Simulation summary

We ran DD-PBE0 on interstitial O in amorphous In-Zn oxide (In:Zn = 1:3) (at a site where it rests at charge 0 as a peroxide ion, with O bonded to Zn at 1.94 Å, Zn at 2.08 Å, Zn at 2.15 Å, and O bonded to Zn at 1.99 Å, Zn at 2.14 Å, Zn at 2.29 Å) (remark: a learned potential made the glass; not checked against measurements, and a related check on crystals missed; one site in one model; includes a lasting rearrangement of the glass) and found that its transition level below conduction band (0/-2) is 0.83 eV and its transition level above valence band (0/-2) is 1.95 eV.
We ran HSE06 (partly with r²SCAN force constants) + T-matrix and Boltzmann transport on the point defect B_{In} in cubic In2O3 (off-center B at the In(C2) site, vacancy-interstitial-like geometry, charge-neutral, defect density 1e20 cm⁻³) (remark: the same calculation in r2SCAN missed its lab check) and found that its mean phonon-defect scattering rate from the mass change alone (0.5 THz) is 0.012 ns⁻¹, its mean phonon-defect scattering rate from the mass change alone (1 THz) is 0.17 ns⁻¹, its mean phonon-defect scattering rate from the mass change alone (1.5 THz) is 0.80 ns⁻¹, its mean phonon-defect scattering rate from the mass change alone (2 THz) is 2.3 ns⁻¹, its mean phonon-defect scattering rate from the mass change alone (3 THz) is 11 ns⁻¹ and its mean phonon-defect scattering rate from the mass change alone (4 THz) is 35 ns⁻¹.
When the (Fe_{i} + Zn_{Si}) complex in Si-I (net magnetization 4 μB (q = 0), 3 μB (q = -1)) is calculated with HISS (remark: this method missed its lab check), the transition level above valence band (0/-1) is 0.94 eV and the transition level below conduction band (0/-1) is 0.48 eV.
When the point defect P_{C} in 4H-CSi (+1 charged defect on a quasi-cubic C site of the 4H lattice) is calculated with hybrid DFT (HSE06), the on-site force constant of P (softest direction) is 26.7 eV/Å², the on-site force constant of P (intermediate direction) is 26.7 eV/Å² and the on-site force constant of P (stiffest direction) is 27.4 eV/Å².
When one Ar atom in amorphous Al2O3 (at one cell's lowest site, centred 2.48 Å from the nearest atom of the undisturbed glass, closest contact Ar to O 2.66 Å) is calculated with rev-vdW-DF2 on r²SCAN+rVV10 geometries (remark: not checked against measurements; a learned potential made the glass; bonds of the glass change; counted from a lower form of the glass), the solution energy (from the free gas, negative if bound) is 1.46 eV.
We ran DFT (r2SCAN) on Nb at the Mo/TaN coincidence phase boundary, (110) plane of Mo against the Ta-terminated (0001) plane of WC-type TaN (optimal segregation site, A = 1.05 nm² per solute, coincidence lattice of 15:14 surface meshes, azimuthal rotation 0.4°, TaN strained by 1.4% and -0.7%) (remark: an idealized interface, with no sites tried inside the TaN) and found that its shortest Nb-Mo distance from the solute is 2.71 Å, its Bader charge of the Nb solute is 0.69 e, its Hirshfeld magnetic moment of the Nb solute is 0.00 μB and its Voronoi volume of the Nb solute is 16.0 Å³.
We ran DFT (r2SCAN) on an O atom (bonded to 1 In and 2 Ga; 3.08 Å from the defect) at an O vacancy (charge 0; the missing O was bonded to 1 In and 3 Ga; nearest metals In at 1.8 Å, Ga at 1.9 Å, Ga at 2.3 Å, Ga at 2.3 Å and Ga at 3.2 Å) in amorphous In-Ga mixed oxide with a molar In-to-Ga ratio of 1:2 (remark: such values missed their lab check; a learned potential made the glass) and found that its quadrupole coupling C_Q of ¹⁷O is 5.62 MHz and its field-gradient asymmetry η is 0.25.
We ran RPBE on r²SCAN geometries on dissolved Li in RuAl [Pm-3m] (rich limits set by the pure elements or spontaneous vacancies, ignoring other compounds) (remark: the same calculation in r2SCAN missed its lab check; this route is in doubt) and found that its equilibrium activation energy of diffusion by Ru vacancies, from its most stable site (Ru-rich) is 3.54 eV, its equilibrium activation energy of diffusion by Al vacancies, from its most stable site (Ru-rich) is 5.62 eV, its equilibrium activation energy of diffusion by Ru vacancies, from its most stable site (Al-rich) is 2.27 eV and its equilibrium activation energy of diffusion by Al vacancies, from its most stable site (Al-rich) is 9.42 eV.
When an In atom (bonded to 5 O; to 6 O without the defect; 2.81 Å from the defect) at an O vacancy holding one H (charge -1; as H on metal; the missing O was bonded to 1 In, 1 Ga and 1 Zn; nearest metals In at 1.5 Å, Ga at 1.6 Å, Ga at 2.6 Å, Ga at 3.5 Å and Ga at 3.6 Å) in amorphous InGaZnO4 is calculated with DFT (r2SCAN) (remark: such values missed their lab check, which had only other elements; a learned potential made the glass; the structure isn't a minimum in HSE06; metals trap two of the electrons, and in HSE06 such forms are almost never as stable as charge +1), the quadrupole coupling C_Q of ¹¹⁵In is 311 MHz and the field-gradient asymmetry η is 0.22.
When the reaction C4H9S* + H2O → BuSH + OH* at a full inhibitor layer of butanethiol (bound by BuSH + OH* → C4H9S* + H2O; 3.3 per nm²) on OH-terminated amorphous HfO2 (6.7 OH nm⁻²) (1.19 nm² periodic slab model) is calculated with r²SCAN+rVV10 (remark: this method missed its lab check on layers' densities and losses; from a constrained structure, not a true saddle; one patch of a glass that a learned potential made), the activation barrier (from the adsorbed state) is 0.89 eV and the transition-state energy (relative to the separated reactants) is 0.17 eV.
We ran HSE06 on r²SCAN+rVV10 geometries on titanium-doped Hf0.5Zr0.5O2 in the polar Pca2_1 phase, Ti on 6.25% of cation sites ((111)-oriented film at -1% epitaxial strain, biaxial, one Hf15Zr15Ti2O64 special quasirandom structure, uniform switching through the t-phase) and found that its computed band gap (at the transition state) is 4.8 eV.
We ran PBEsol with a finer k-mesh on r²SCAN+rVV10 geometries on an MFM capacitor at V = 0 (film: Pca21 Hf0.5Zr0.5O2 (001), both electrodes: Mo (110)) (single-domain ordered-alloy slab with 8 cation planes, bcc molybdenum strained to fit it, atomically abrupt interfaces, polarization measured from the cubic fluorite structure) (remark: the same calculation in r2SCAN+rVV10 missed its lab check; includes any change in the interface's bonding) and found that its change in the electron barrier on polarization switching (pointing away from the electrode minus toward it) is 0.21 eV.
We ran DFT (r2SCAN) on the point defect Se_{N} in beta-N4Si3 (N sublattice position coordinated by 3 Si atoms, mean separation 1.73 Å, total spin magnetization 1 μB (charge state 0), 0 μB (charge state -1)) (remark: one charge is never the lowest (negative U); from an extrapolated curve; such barriers missed their lab check, and real ones can be far lower) and found that its classical capture barrier from the configuration-coordinate curves (hole capture at charge -1) is 0.90 eV.
We ran r²SCAN-D4//ωB97X-D3(BJ) on the reactant complex of the gas-phase silylation RhCl(PF3)2 + Si2H6 → Rh(SiH3)(PF3)2 + SiH3Cl (singlet) (remark: not checked against measurements) and found that its enthalpy at 298 K relative to the separated reactants is -133.5 kJ/mol.
When the reaction 3 Mo(N(CH3)2)4(g) + 1/2 Si2Cl6(g) → Mo3Si(s) + 12 CH3NCH2(g) + 9/2 H2(g) + 3 HCl(g) is calculated with rev-vdW-DF2 (remark: this method missed its lab check, putting depositions too far uphill), the electronic reaction energy is 10.61 eV, the reaction free energy with each gas at 1 bar (200 °C) is -2.65 eV, the reaction free energy with each gas at 1 bar (300 °C) is -4.98 eV and the reaction free energy with each gas at 1 bar (400 °C) is -7.33 eV.
We ran RPBE on a single Ru adatom on Cu(100) with Ge in a quarter of its top layer (remark: the same calculation in r2SCAN+rVV10 missed its lab check on metal adatoms; the adatom is metastable, as it's lower once it enters or rearranges the surface; functionals disagree on its spin; the added element's arrangement is assumed) and found that its adsorption energy from the free atom (negative if bound) is -3.369 eV.